Computed values

[HSE06 at r2SCAN's lattice] silicon-I, Al at a substitutional site, tetrahedral Td center with net charge -1: mean distance from Al to 4 Si neighbours (for the defect's Al, 64-site cell, one k-point) = 2.411 Å